Calculated properties

Q: What does r²SCAN+rVV10 give for a zinc adatom on aluminum (100)?
A: The nearest-neighbour distance to Al at the saddle point for the most facile hop is 2.50 Å, the height above the topmost atom of the clean surface at the saddle point of the lowest-barrier hop is 1.85 Å and the magnitude of the adatom's Hirshfeld spin moment at the transition state of the lowest-barrier hop is 0.00 μ_B.